DFT results

compound, space group, theory, remark, result
rhombohedral Cl6LiNa2Rh, R3, r2SCAN, -, volume per atom 23.6 Å3/atom
cubic Al4HfSc, F-43m, HSE06, -, electronic density of states near the Fermi level (within about 0.2 eV) 0.261 states/eV per atom; VRH shear modulus G 93.40 GPa; polycrystalline Young's modulus (Hill) 218.2 GPa; elastic constant C11 248.6 GPa; elastic constant C12 39.91 GPa; elastic constant C44 86.75 GPa
Pb2Sn2S3Te, Cm, r2SCAN+rVV10, -, electron band mass 0.26 mₑ
tetragonal Al2CdTe4, P-42m, PBEsol, -, formation energy -0.39 eV per atom
orthorhombic Br3ClCs2Pd, Amm2, GW (G0W0 from r2SCAN), -, calculated Eg (direct) 4.028 eV
antiperovskite AsMg3N, -, HSE06, -, mass density 3.632 g/cc; avg. NN distance rNN 2.273 Å; a-axis lattice constant 4.198 Å; average distance from the As site to its 12 nearest neighbors 2.969 Å
rhombohedral Cl6FrRu, R-3, HSE12, not the ground state, magnetization M 0.38 Bohr magnetons per atom
monoclinic CaClI, C2/m, r2SCAN+rVV10, -, volume per atom 34.1 Å3/atom